GGA-PBEsol predicts that Al substituting for Ge in GeSi2N4 (P21/m) (1 in 4) (remark: doubtful) has a net spin moment of the cell of 0.282 μB and a largest spin moment on one atom of 0.106 μB.